Calculations on the second transition state in the aqueous cleavage of the Al-F bond of [AlF(H2O)4-F]⁺ by F⁻ (3 further explicit waters, etchant at 1 mol/L, a path on which the metal first binds the new group; at this point: Al-F breaks) with ωB97M-V/SMD//B3LYP-D4 yield an Al-F Wiberg bond order (bond to the leaving group) of 0.11, a q_IAO(central Al) of 1.56 e and a leaving F atom charge (IAO) of -0.65 e.